Computed values

When a Bi dopant on a Sb site in cubic GaSb is calculated with DD-RSH-CAM, the only stable charge state q is 0.00 e.

When Na segregated at the Σ9 (114)[1-10] symmetric tilt grain boundary in bcc Mo (solute concentration at the boundary of 1 atom/0.84 nm²) is calculated with PBEsol (remark: only its sign in r2SCAN was checked against measurements), the Δ(2γ_int) per solute atom in the Rice-Wang model, solute in the as-cleaved position (negative = embrittling) is -1.95 eV.

When an interstitial Pt atom in B4C (Cm, No. 8) (Δμ_i = 0 for all elements, relative to the elemental phases) is calculated with r²SCAN with HSE06 band edges (remark: a lower state may be missing; not checked against measurements), the ΔH_f (E_F = E_VBM + E_g/2) is 6.79 eV and the defect charge state q (E_F at midgap) is 0.00 e.

We ran r²SCAN+rVV10 on a free-standing (-111) slab of monoclinic (P21/c) Hf0.5Zr0.5O2 with 6 cation layers (Hf/Zr alternating plane by plane, clean surfaces, 1 substitutional Mg at Hf sites with 1 O vacancy in a 44 Å² lateral cell, dopants in the second cation layer from the surface) (remark: this method missed its lab check; includes a move of the O vacancy to the surface) and found that its magnesium segregation energy relative to the mid-slab position, negative values favorable is -0.729 eV per Mg.

When Na on In's site in bixbyite In2O3 (Ia-3) (C2-symmetric In site, charge -2, no free-carrier scattering, 1e20 defects/cm³) is calculated with r²SCAN + T-matrix and Boltzmann transport (remark: this method missed its lab check on dopants that give free carriers; the defect's scattering is probably a little low; the change in the bonds probably reaches beyond the atoms calculated), the mode-averaged phonon-defect scattering rate at 0.5 THz with only the interatomic force constants (IFCs) perturbed is 0.017 ns⁻¹, the mode-averaged phonon-defect scattering rate at 1 THz with only the interatomic force constants (IFCs) perturbed is 0.29 ns⁻¹, the mode-averaged phonon-defect scattering rate at 1.5 THz with only the interatomic force constants (IFCs) perturbed is 1.8 ns⁻¹, the mode-averaged phonon-defect scattering rate at 2 THz with only the interatomic force constants (IFCs) perturbed is 11 ns⁻¹, the mode-averaged phonon-defect scattering rate at 3 THz with only the interatomic force constants (IFCs) perturbed is 65 ns⁻¹ and the mode-averaged phonon-defect scattering rate at 4 THz with only the interatomic force constants (IFCs) perturbed is 78 ns⁻¹.

We ran rev-vdW-DF2 on the band of the N-C stretch of CH2 bonded to C and N (mixed with the N-C stretch of CH3 bonded to N; the highest in wavenumber of 4 such; one mode per cell) at the reacting site after the step Hf(NEtMe)4 → Hf(NEtMe)3* + NEtMe* on bare (0001)-oriented β-Si3N4 surface (slab model with a cell area of 1.5 nm²) (remark: the product may have lower forms) and found that its average length of the stretching bonds is 1.454 Å.

When a single Zn adatom at an A step (with a square microfacet) of Ir(111) is calculated with transition-state theory on PBEsol with r²SCAN+rVV10's prefactor (remark: the same calculation in r2SCAN+rVV10 missed its lab check on barriers), the single-path rate of terrace migration by hopping at 25 °C is 1.4e+10 s⁻¹ and the single-path rate of terrace migration by hopping at 100 °C is 3.8e+10 s⁻¹.

We ran rev-vdW-DF2 on Rh_3 supported on α-cristobalite SiO2(101) at a surface NH2 coverage of 4.9 nm⁻² (lowest-energy geometry found, no chemical reaction with the support) (remark: the same calculation in r2SCAN+rVV10 missed its lab check; may include a change of the surface itself; an atom lies within the surface; rests on an intact structure that is metastable against reacting with the surface; the surface is metastable, as it has a lower form) and found that its energy to remove one atom from the cluster as an isolated adatom is 0.44 eV.

When a single Sc-for-Rh substitution 0.2 Å under the mixed Al–Rh termination of RhAl(110) is calculated with RPBE on rescaled rev-vdW-DF2 geometries (remark: the same calculation in rev-vdW-DF2 missed its lab check on pure metals), the substitution energy of Sc for Rh relative to bulk Sc and bulk Rh is 0.89 eV and the ΔE_seg (this site minus the equivalent site at 4.3 Å depth) is -1.42 eV.

When an As dopant on a Zr site in monoclinic ZrO2 (P21/c, No. 14) (M_tot = 1 μ_B at q = -2, M_tot = 0 μ_B at q = -3) is calculated with DD-r²SCAN (remark: one charge is never the lowest (negative U); the same atoms are lower as another defect; a lower electronic state was found; such barriers missed their lab check, and real ones can be far lower), the classical electron capture barrier at charge -2 from the configuration coordinate diagram is 0.06 eV and the Marcus-theory energy barrier to electron capture, initial charge -2 is 0.05 eV.

We ran r²SCAN+rVV10 on ZrO2, orthorhombic Pbca, antipolar, V_O site fraction 1.56%, uncompensated (epitaxially constrained to the polar phase's +2% biaxially strained (111) plane, in its own most stable orientation, Zr32O63 cell) (remark: not checked against measurements) and found that its total energy difference with respect to the Pca2_1 ferroelectric film is -4.3 meV per formula unit.

We ran r2SCAN on the recoil ejection of H from the surface of pristine Ge(100) in the p(2×2) buckled-dimer reconstruction after an uptake of 0.8 HF nm⁻² (1.28 nm² slab at 0 K, H launched along the outward normal from 0.14 Å below the top atom, 1 bond to substrate Ge) (remark: this method missed its lab check on differences between elements' cohesive energies) and found that its ΔE for removal of neutral H to infinity (all atoms frozen) is 3.13 eV.

When the reaction Si-C + H2S → Si-SH + H-C of one molecule with one Si-C bond in amorphous SiC:H with a hydrogen content of 42 at.% (simulation cell Si40C44H60) (at one 1.9 Å bond chosen for a low-lying TS, where the attacked Si has 4 C neighbors and the leaving C has 4 Si, at 84°, 104° and 136° to the bond) is calculated with r²SCAN+rVV10 (remark: not checked against measurements; the glass is a bond-switching model), the relative energy ΔE of the reactant complex (free gas + empty glass = 0) is 0.03 eV.

When the Ga vacancy complexed with a Si dopant on a Ga site in zinc-blende GaAs (most stable configuration of each charge state) is calculated with HSE06 (remark: the spin is unsure), the relaxation volume ΔV_rel of the 0 charge state is -16.1 Å^3, the lowest (most negative or least positive) strain derivative of the formation energy among defect orientations, (001) biaxial tension, q = 0 is 48 meV/%, the (dE_f/dε_∥)_max over orientations, (001) biaxial strain, tension positive, q = 0 is 101 meV/%, the lowest slope of formation energy vs. tensile strain among defect orientations, uniaxial stress along [110], charge 0 is -7 meV/% and the maximum ∂E_form/∂ε over orientations, uniaxial tension along [110] with lateral relaxation, charge state 0 is 59 meV/%.

We ran rev-vdW-DF2 on the reaction IrF6* → IrF5* + F* on Si-terminated IrSi(011) (axes b < a < c) precovered with 7.6 Cl per nm² (1.57 nm² cell) (remark: the barrier may be too high, as the path starts above the reactants' lowest state; the layer rearranges into a higher form than its reference, and a lower one may exist; the saddle is mainly another motion than the bond's breaking) and found that its stretched Ir-F bond length in the TS geometry (bond breaking) is 2.25 Å, its ν‡ (magnitude of the imaginary frequency, fixed slab) is 32 cm⁻¹, its q_Bader(ads) at the TS is -1.82 e and its ΔZPE‡ (forward) is -0.01 eV.

When N,F-codoped polar orthorhombic ZrO2 (Pca2_1) with N on 3.12% and F on 3.12% of the anion sites (stress: 0, cell: Zr32O60N2F2, polarization switching: homogeneous, path: via tetragonal) is calculated with r²SCAN+rVV10 (remark: this method missed its lab check; real films switch at far lower fields), the forward-switching intrinsic E_c, from the steepest gradient of the energy–polarization path is 11.3 MV/cm and the homogeneous-switching coercive field from the path's steepest slope, backward is 10.6 MV/cm.

We ran TASK on Si on C's site near the interface of SiO2 on 4H-SiC(1-100) (1.0 Å into the 4H-SiC from interface 2, at a site bonded to 4 Si) (remark: one site in one model; one charge is only metastable; its rebonding leaves an atom further out short of a bond; the same calculation in HSE06 missed its lab check) and found that its ε(+2/+1) − E_VBM, 4H-SiC is -0.43 eV.

We ran ωB97M-V//ωB97X-D3(BJ) on the gas-phase ligand exchange Ta((CH3)3CN)(N(CH3)2)3 + Si2H6 → TaH((CH3)3CN)(N(CH3)2)2 + CH3N(CH3)SiH2SiH3 (remark: not checked against measurements) and found that its free enthalpy of reaction Δ_rG at 200 °C and 1 bar is 26.2 kJ/mol, its free enthalpy of reaction Δ_rG at 300 °C and 1 bar is 21.7 kJ/mol and its free enthalpy of reaction Δ_rG at 400 °C and 1 bar is 17.3 kJ/mol.

When H3PO4 attack on a SiF3-OSiH3 cluster representing SiO2 with Si–O bond rupture in aqueous medium (associative pathway, 6 additional explicit waters, etchant concentration 1 mol/L) is calculated with PBE0-D3(BJ)/SMD//B3LYP-D4 (remark: this method missed its lab check; the change with temperature is unreliable), the log10 of the pseudo-first-order Eyring rate constant per bond in s⁻¹ at 80 °C and 1 mol/L etchant is 3.9 and the log10 of the pseudo-first-order Eyring rate constant per bond in s⁻¹ at 160 °C and 1 mol/L etchant is 3.5.

When an interstitial Be atom complexed with a B dopant on a Ga site in hexagonal GaN (charge 0, atom: B with 3 N at 1.44 to 1.52 Å and 1 Be at 2.00 Å, part of the defect) is calculated with r2SCAN, the ground-state q_Bader(B) is 2.14 e.

We ran r²SCAN+rVV10 on rev-vdW-DF2 geometries on an ordered monolayer of the carboxylic acid C7H6O2 (R-COOH → RCOO* + ½ H2, R = phenyl) on bare Pd(111) (3.81 molecules per nm², 2 per cell) (remark: this kind of calculation missed its lab check; r2SCAN+rVV10's magnetism here may be an artefact; such changes were mostly too negative) and found that its work function difference (coated minus uncoated) is -1.36 eV.

When the reaction Mn* + 2 Cl* + dmpe(g) → Mn vacancy + MnCl2(dmpe)(g) (dmpe = 1,2-bis(dimethylphosphino)ethane) at a top Mn atom (originally bonded to 5 Cl) on MnCl2 (10-14) (in-plane supercell area: 1.58 nm2) is calculated with RPBE//r²SCAN+rVV10 (remark: not checked against measurements), the energy change of the overall reaction per etched atom is -0.26 eV.

When a P dopant on a Zn site in zinc-blende ZnS is calculated with r²SCAN with HSE06 band edges (remark: an unsure finite-size correction; the host's gap may be too narrow), the (3+/+) defect level above the top of the valence band is 0.80 eV and the (3+/+) defect level below the bottom of the conduction band is 2.57 eV.

We ran HSE06 on an interstitial H atom complexed with a Zr dopant on an Al site in sapphire (Al2O3) (charge +1, spin 1/2, about C1 symmetry, nucleus: Zr with 1 H at 1.93 Å and 6 O at 1.99 to 2.14 Å, part of the defect, 1.93 Å from the atom with the most spin) (remark: this charge is never the stable one) and found that its quadrupole interaction constant eQV_zz/h for zirconium-91 is -4.57 MHz, its electric field gradient asymmetry parameter is 0.28, its spin density integrated over the atom's Voronoi cell is 0.111 electrons, its site-projected net spin of s character (PAW sphere) is 0.018 electrons, its net p-electron spin within the atom's projector augmented-wave sphere is 0.010 electrons and its atomic d spin population ρ_d (PAW sphere) is 0.101 electrons.